## Ti4CoRu5Ir2Al4 [I4mm, #107], near pair
r²SCAN+SOC results
density of electronic states g(E) within roughly 0.4 eV on either side of the Fermi level: 0.247 states/eV per atom

## CaMgNiGe2 [I-4m2], Zr substituting for Ca, 1 in 5
HSE06 results
density of electronic states g(E) within roughly 0.4 eV on either side of the Fermi level: 0.234 states/eV per atom

## W3Mo2Si10 [I4/mmm], As substituting for Si (site 3 of 5), 5% As
HSE06 results
density of electronic states g(E) within roughly 0.4 eV on either side of the Fermi level: 0.121 states/eV per atom

## ZrGaSe [P4/nmm, #129], I at the Se position, 1/8 substitution
HSE06 results
density of electronic states g(E) within roughly 0.4 eV on either side of the Fermi level: 0.292 states/eV per atom

## Ca2CuO3 [Immm, #71], Bi at the Cu position, 11.1% Bi-doped
LDA results
density of electronic states g(E) within roughly 0.4 eV on either side of the Fermi level: 0.155 states/eV per atom

## Sc4C2SbP [P-6m2, #187]
r²SCAN results
density of electronic states g(E) within roughly 0.4 eV on either side of the Fermi level: 0.217 states/eV per atom

## TiMn4Ga [F-43m, #216]
vdW-DF2 results
density of electronic states g(E) within roughly 0.4 eV on either side of the Fermi level: 1.299 states/eV per atom

## MoPd6Al [P4/mmm, #123]
r²SCAN+rVV10 results
density of electronic states g(E) within roughly 0.4 eV on either side of the Fermi level: 0.530 states/eV per atom
spin polarization near E_F: 39.44 %
highest spin moment of any atom: 1.014 μB

## HfZrNb2Sn2 [I4mm, #107], Al at the Sn position (next to 4 Hf, 4 Nb and 1 Zr), 1/10 substitution
HISS results
density of electronic states g(E) within roughly 0.4 eV on either side of the Fermi level: 0.434 states/eV per atom

## BaCuZn2 [R-3m, #166], neutral Cu self-interstitial, 32-atom supercell
r²SCAN results
density of electronic states g(E) within roughly 0.4 eV on either side of the Fermi level: 0.537 states/eV per atom

## AgSn2Sb [R-3m], Pb substituting for Sn, 1 in 14
PBEsol results
density of electronic states g(E) within roughly 0.4 eV on either side of the Fermi level: 0.450 states/eV per atom

## Al2B4SbAs5 [Cm, #8]
BEEF-vdW results
density of electronic states g(E) within roughly 0.4 eV on either side of the Fermi level: 0.161 states/eV per atom

## NbNiCuAl [F-43m]
r²SCAN-L results
density of electronic states g(E) within roughly 0.4 eV on either side of the Fermi level: 0.557 states/eV per atom

## MoPd12Sn3 [P4/mmm], Sb substituting for Sn (site 1 of 2), 1 in 6
PBEsol results
density of electronic states g(E) within roughly 0.4 eV on either side of the Fermi level: 0.572 states/eV per atom
spin polarization near E_F: 11.11 %
total spin moment per cell: 1.834 μB
highest spin moment of any atom: 0.656 μB

## Ti6Rh7Al16 [Fm-3m], neutral Al-on-Rh antisite (site 1 of 2), 29-atom cell
optB88-vdW results
density of electronic states g(E) within roughly 0.4 eV on either side of the Fermi level: 0.395 states/eV per atom

## ScZrP2 [P4/mmm, #123], As at the P position (next to 2 Sc and 4 Zr), 1/16 substitution
PBEsol results
density of electronic states g(E) within roughly 0.4 eV on either side of the Fermi level: 0.330 states/eV per atom

## Ni2B [I4/mmm, #139]
optB88-vdW results
density of electronic states g(E) within roughly 0.4 eV on either side of the Fermi level: 0.413 states/eV per atom

## Sr8Pd5Au [I-4], neutral Sr vacancy (next to 3 Pd), 28-atom cell
HSE06 results
density of electronic states g(E) within roughly 0.4 eV on either side of the Fermi level: 0.355 states/eV per atom

## Ca2LaSe3 [P-3m1, #164], neutral La-on-Ca antisite, 24-atom supercell
PBEsol results
density of electronic states g(E) within roughly 0.4 eV on either side of the Fermi level: 0.310 states/eV per atom

## Ca2YCu2 [P4/mbm, #127], Mn at the Cu position, 1/12 substitution
r²SCAN+rVV10 results
density of electronic states g(E) within roughly 0.4 eV on either side of the Fermi level: 0.711 states/eV per atom
spin polarization near E_F: -4.44 %
highest spin moment of any atom: 4.090 μB

## BaPbUCoO6 [F-43m]
PBEsol+SOC results
remark: doubtful
density of electronic states g(E) within roughly 0.4 eV on either side of the Fermi level: 0.570 states/eV per atom

## MgSc3Ir2 [P4/mmm, #123], Ca at the Mg position, 1/4 substitution
LDA results
density of electronic states g(E) within roughly 0.4 eV on either side of the Fermi level: 0.717 states/eV per atom

## Zr2WMoS8 [Pm, #6], Hf at the Zr position (site 2 of 2), 1/8 substitution
r²SCAN+D3(BJ) results
density of electronic states g(E) within roughly 0.4 eV on either side of the Fermi level: 0.518 states/eV per atom

## hexagonal Ti5Si3, W at the Ti position (8-fold site), 1/20 substitution
LAK results
density of electronic states g(E) within roughly 0.4 eV on either side of the Fermi level: 0.632 states/eV per atom